First-principles data

Calculations on SiHMe(OEt)2 adsorbed on α-cristobalite SiO2(101) with 4.9 single silanols per nm² (non-dissociative adsorption, θ = 0.61 nm⁻²) with ωB97M-V//r²SCAN+rVV10 (remark: the same calculation in r2SCAN+rVV10 missed its lab check) yield a binding energy to the surface (negative if bound) of -1.06 eV.

With rev-vdW-DF2//r²SCAN+rVV10, we obtain for SiCl$_4$ adsorbed on OH-terminated amorphous Al$_2$O$_3$ (7.2 OH nm⁻²) (non-dissociative adsorption, θ = 0.90 nm⁻²) (remark: not checked against measurements; one small patch, and a learned potential made the glass; the surface is metastable, as it has a lower form; a bond of the surface opens) a binding energy to the surface (negative if bound) of -0.63 eV.

With r²SCAN+rVV10, we obtain for MoCl$_5$ adsorbed on hydroxylated m-HfO$_2$($\bar{1}$11), 2.3 terminal + 2.3 bridging OH nm⁻² (non-dissociative adsorption, θ = 0.76 nm⁻²) (remark: not checked against measurements; partly dissociated, with a bond stretched by over 18%; a bond of the surface opens) a binding energy to the surface (negative if bound) of -3.17 eV.

Calculations on HCN* on CH-precovered Ru(0001), 9.8 CH nm⁻² (surface cell area 1.02 nm²) with rev-vdW-DF2 (remark: this method missed its lab check on clean surfaces) yield a ΔE$_{ads}$ (negative for stable adsorption) of -1.41 eV and an adsorption energy penalty vs. the clean surface (positive = weaker binding) of 0.64 eV.